Task: estimate the rev-vdW-DF2 result for subsurface interstitial H under the Ir(111) surface (the most weakly bound atom of an adsorbed layer of 15.5 H atoms/nm² (9 per cell), with the others left on the surface, most stable site up to 2.15 Å deep) (remark: this method missed its lab check on pure metals).
Answer: ΔE vs. H(ads) 1.09 eV